| Compound | Case | Functional | Remark | Mean bond length of Gd [Å] | Shortest bond of Gd [Å] | Effective coordination number of Gd | Largest displacement of Gd from its ideal site [Å] | Mean bond length of Sc [Å] | Shortest bond of Sc [Å] |
|---|---|---|---|---|---|---|---|---|---|
| perovskite GdScO3 | (110) film at +2% biaxial strain, space group Pnma | r2SCAN+rVV10 | not checked against measurements | 2.352 | 2.248 | 5.9 | 0.37 | 2.099 | 2.073 |